First-principles data

Within r2SCAN, Ba4Zr3TiO12 (P4/mmm, No. 123) is found to have a bulk modulus of 166 GPa.
BiCoGeO5 (Pbam, No. 55) was studied in r²SCAN+U, where its bulk modulus equals 184 GPa.
Within r2SCAN, Ca3Au2Ga9 (Immm, No. 71) is found to have a bulk modulus of 68 GPa.
Within r2SCAN, YCo3Ga2 (Cmmm, No. 65) is found to have a bulk modulus of 122 GPa.
CoSbSe (Pmn21) was studied in r²SCAN+rVV10, where its bulk modulus equals 115 GPa.
TlIn(BO3)2 (R32, No. 155) was studied in r2SCAN, where its bulk modulus equals 157 GPa.
CuInHfS3 (Cmcm, No. 63) was studied in r²SCAN+rVV10, where its bulk modulus equals 48 GPa.
Within r2SCAN, Hf2ON2 (Ibca, No. 73) is found to have a bulk modulus of 230 GPa.
Within r²SCAN+rVV10, Cs2SrSb4O12 (R-3, No. 148) is found to have a bulk modulus of 49 GPa.
FeRh3 (Pm-3m, No. 221) was studied in r2SCAN, where its bulk modulus equals 245 GPa.
ScHfFe3Al (P63mc, No. 186) was studied in r2SCAN, where its bulk modulus equals 122 GPa.
Within r²SCAN+rVV10, Ba32Ga12O (P-1, No. 2) is found to have a bulk modulus of 14 GPa.